{"compound": "a-Ga-Zn-O (cation ratio Ga:Zn = 1:1)", "system": "O atom (bonded to 1 Ga and 3 Zn; 3.48 Å from the defect) at interstitial H (charge -1; as H on metal; nearest metals Zn at 1.7 Å, Zn at 1.7 Å, Zn at 2.8 Å, Zn at 3.1 Å and Ga at 3.2 Å)", "method": "HSE06 on r2SCAN geometries", "remark": "such values missed their lab check; a learned potential made the glass; usually not the lowest form at this charge", "quadrupole coupling C_Q of ¹⁷O [MHz]": 2.65}
{"compound": "amorphous indium gallium zinc oxide with an atomic ratio of In:Ga:Zn = 1:4:1", "system": "O atom (bonded to 2 Ga and 1 Zn; 3.69 Å from the defect) at interstitial H (charge -1; as H on metal; nearest metals Zn at 1.6 Å, Ga at 1.8 Å, Ga at 2.4 Å, Ga at 2.8 Å and Ga at 2.9 Å)", "method": "r2SCAN", "remark": "such values missed their lab check; a learned potential made the glass; usually not the lowest form at this charge; includes a lasting rearrangement of the glass", "quadrupole coupling C_Q of ¹⁷O [MHz]": 4.97, "field-gradient asymmetry η": 0.37}
{"compound": "amorphous indium gallium zinc oxide with an atomic ratio of In:Ga:Zn = 1:3:6", "system": "O atom (bonded to 1 In, 1 Ga and 1 Zn at 1.82 to 2.06 Å) (the highest in coupling of 3 such), defect-free quenched configuration #7", "method": "r2SCAN", "remark": "such values missed their lab check; a learned potential made the glass", "quadrupole coupling C_Q of ¹⁷O [MHz]": 5.60, "field-gradient asymmetry η": 0.36}
{"compound": "amorphous indium gallium zinc oxide with an atomic ratio of In:Ga:Zn = 1:1:2", "system": "O atom (bonded to 1 Ga and 2 Zn; 3.42 Å from the defect) at an O vacancy holding two H (charge +2; as one H on metal and a hydroxyl; the missing O was bonded to 1 In, 1 Ga and 2 Zn; nearest metals Zn at 2.0 Å, Zn at 2.0 Å, In at 2.2 Å, Ga at 2.4 Å and Zn at 3.4 Å)", "method": "LAK on r2SCAN geometries", "remark": "such values missed their lab check; a learned potential made the glass", "quadrupole coupling C_Q of ¹⁷O [MHz]": 4.09}
{"compound": "a-In-Zn-O (cation ratio In:Zn = 1:3)", "system": "O atom (bonded to 3 In and 1 Zn; 2.88 Å from the defect) at interstitial H (charge -1; as H on metal; nearest metals Zn at 1.6 Å, In at 1.9 Å, Zn at 2.4 Å, Zn at 3.1 Å and Zn at 3.4 Å)", "method": "r2SCAN", "remark": "such values missed their lab check; a learned potential made the glass; usually not the lowest form at this charge", "quadrupole coupling C_Q of ¹⁷O [MHz]": 2.10, "field-gradient asymmetry η": 0.85}
{"compound": "amorphous In2O3", "system": "O atom (bonded to 4 In; 2.53 Å from the defect) at an O vacancy with one H 3.3 Å away (charge -1; as H on metal; the missing O was bonded to 3 In; the metals nearest to the vacant site are In at 1.4 Å, In at 1.9 Å, In at 2.3 Å, In at 3.1 Å and In at 3.8 Å)", "method": "r2SCAN", "remark": "such values missed their lab check; a learned potential made the glass; metals trap two of the electrons, and in HSE06 such forms are almost never as stable as charge +1", "quadrupole coupling C_Q of ¹⁷O [MHz]": -0.76, "field-gradient asymmetry η": 0.85}
{"compound": "a-In-Ga-O (cation ratio In:Ga = 1:2)", "system": "O atom (neighbours Ga at 1.88 Å (which has 4 O), Ga at 1.96 Å (6 O), Ga at 2.12 Å (4 O), In at 2.24 Å (6 O); 2.52 Å from the defect) at an O vacancy holding two H (charge 0; as two H on metals; the missing O was bonded to 3 Ga; nearest metals Ga at 1.9 Å, Ga at 2.3 Å, Ga at 2.4 Å, Ga at 2.9 Å and Ga at 3.0 Å)", "method": "r2SCAN", "remark": "such values missed their lab check; a learned potential made the glass; the sign means little, as η is near 1", "quadrupole coupling C_Q of ¹⁷O [MHz]": -2.37, "field-gradient asymmetry η": 0.94}
{"compound": "a-In-Zn-O (cation ratio In:Zn = 5:1)", "system": "O atom (bonded to 3 In; to 4 In without the defect; 3.32 Å from the defect) at interstitial H (charge -1; as a hydroxyl; nearest metals In at 2.6 Å, In at 3.0 Å, In at 3.0 Å, In at 3.3 Å and In at 3.3 Å)", "method": "HSE06 on r2SCAN geometries", "remark": "such values missed their lab check; a learned potential made the glass; the structure isn't a minimum in HSE06; it may ionize in a larger cell; metals trap two of the electrons, and in HSE06 such forms are almost never as stable as charge +1; includes a lasting rearrangement of the glass", "quadrupole coupling C_Q of ¹⁷O [MHz]": -2.39}
{"compound": "a-In-Ga-O (cation ratio In:Ga = 2:1)", "system": "O atom (bonded to 3 In at 2.07 to 2.12 Å), defect-free quenched configuration #7", "method": "r2SCAN", "remark": "such values missed their lab check; a learned potential made the glass; the sign means little, as η is near 1", "quadrupole coupling C_Q of ¹⁷O [MHz]": 3.77, "field-gradient asymmetry η": 0.96}
{"compound": "amorphous indium gallium zinc oxide with an atomic ratio of In:Ga:Zn = 3:2:1", "system": "O atom (bonded to 3 In and 1 Ga; to 2 In and 1 Ga without the defect; 2.60 Å from the defect) at an O vacancy holding one H (charge -1; as H on metal; the missing O was bonded to 2 In and 1 Ga; nearest metals Ga at 1.7 Å, In at 1.8 Å, In at 2.2 Å, Ga at 3.1 Å and Ga at 3.4 Å)", "method": "r2SCAN", "remark": "such values missed their lab check; a learned potential made the glass; it may ionize in a larger cell; metals trap two of the electrons, and in HSE06 such forms are almost never as stable as charge +1", "quadrupole coupling C_Q of ¹⁷O [MHz]": 3.52, "field-gradient asymmetry η": 0.50}
{"compound": "amorphous In-Ga-Zn oxide (In:Ga:Zn = 4:2:3)", "system": "O atom (bonded to 2 Ga and 1 Zn; to 2 Ga and 2 Zn without the defect; 3.12 Å from the defect) at an O vacancy holding one H (charge -1; as H on metal; the missing O was bonded to 1 In, 1 Ga and 2 Zn; nearest metals Ga at 1.7 Å, Zn at 1.9 Å, Zn at 1.9 Å, In at 2.6 Å and Ga at 3.2 Å)", "method": "LAK on r2SCAN geometries", "remark": "such values missed their lab check; a learned potential made the glass; metals trap two of the electrons, and in HSE06 such forms are almost never as stable as charge +1", "quadrupole coupling C_Q of ¹⁷O [MHz]": 2.32}
{"compound": "amorphous indium gallium zinc oxide with an atomic ratio of In:Ga:Zn = 5:1:6", "system": "O atom (of a hydroxyl; neighbours Zn at 1.99 Å (which has 5 O), Zn at 2.05 Å (4 O); H at 0.969 Å; 0.97 Å from the defect) at interstitial H (charge -1; as a hydroxyl; nearest metals Zn at 2.3 Å, Zn at 2.4 Å, Zn at 2.5 Å, In at 2.5 Å and Zn at 2.8 Å)", "method": "LAK on r2SCAN geometries", "remark": "such values missed their lab check; a learned potential made the glass; it may ionize in a larger cell; metals trap two of the electrons, and in HSE06 such forms are almost never as stable as charge +1", "quadrupole coupling C_Q of ¹⁷O [MHz]": -6.73, "field-gradient asymmetry η": 0.56}
{"compound": "a-In-Ga-O (cation ratio In:Ga = 1:1)", "system": "O atom (bonded to 2 In and 2 Ga; 3.58 Å from the defect) at an O vacancy (charge 0; the missing O was bonded to 3 In and 1 Ga; nearest metals Ga at 1.5 Å, In at 2.0 Å, In at 2.4 Å, In at 2.5 Å and Ga at 3.5 Å)", "method": "LAK on r2SCAN geometries", "remark": "such values missed their lab check; a learned potential made the glass", "quadrupole coupling C_Q of ¹⁷O [MHz]": -1.81}
{"compound": "a-Ga-Zn-O (cation ratio Ga:Zn = 5:1)", "system": "O atom (bonded to 3 Ga; 2.60 Å from the defect) (the higher in coupling of 2 such) at an O vacancy with one H 2.4 Å away (charge -1; as H on metal; the missing O was bonded to 2 Ga and 1 Zn; the metals nearest to the vacant site are Ga at 1.5 Å, Zn at 1.7 Å, Ga at 2.1 Å, Ga at 2.6 Å and Ga at 2.9 Å)", "method": "HSE06 on r2SCAN geometries", "remark": "such values missed their lab check; a learned potential made the glass; metals trap two of the electrons", "quadrupole coupling C_Q of ¹⁷O [MHz]": 6.49}
{"compound": "InGaZnO4 (amorphous)", "system": "O atom (bonded to 1 In, 1 Ga and 2 Zn; 3.60 Å from the defect) at an O vacancy (charge +2; the missing O was bonded to 1 In, 1 Ga and 2 Zn; nearest metals Zn at 2.2 Å, Zn at 2.4 Å, Ga at 2.5 Å, In at 2.6 Å and Ga at 3.5 Å)", "method": "HSE06 on r2SCAN geometries", "remark": "such values missed their lab check; a learned potential made the glass; the sign means little, as η is near 1", "quadrupole coupling C_Q of ¹⁷O [MHz]": -0.96}
{"compound": "amorphous indium gallium zinc oxide with an atomic ratio of In:Ga:Zn = 1:3:2", "system": "O atom (bonded to 3 In and 1 Ga; to 2 In and 1 Ga without the defect; 2.87 Å from the defect) at interstitial H (charge +1; as a hydroxyl; nearest metals Zn at 2.2 Å, Zn at 2.4 Å, In at 2.6 Å, Zn at 2.6 Å and Ga at 2.9 Å)", "method": "LAK on r2SCAN geometries", "remark": "such values missed their lab check; a learned potential made the glass", "quadrupole coupling C_Q of ¹⁷O [MHz]": -3.06}